Calculated properties

PET-OMAD-S (machine-learned potential) predicts that ordered AlP0.5As0.5 (Pmn2_1, no. 31) has a ΔEf of -0.50 eV per atom.

r2SCAN gives Sc2AsPO6 (R3m, no. 160) a ΔEf of -2.64 eV per atom.